First-principles data

Crystal & Space group & Functional & Bulk modulus B0 [GPa] \\
\hline
HgTe5 & P3221 & r2SCAN & 15 \\